AlNb$_{2}$Ta (P4/mmm) by PBEsol -> elastic constant C33 273.1 GPa, elastic constant C44 70.92 GPa, Poisson's ratio (Hill average) 0.319, longitudinal speed of sound in a polycrystal 5.322 km/s, transverse speed of sound in a polycrystal 2.745 km/s, elastic Debye temperature 355.4 K
Zr$_{5}$Ge$_{3}$N (P6$_{3}$/mcm) by PBEsol -> elastic constant C33 274.5 GPa, elastic constant C44 94.55 GPa, Poisson's ratio (Hill average) 0.229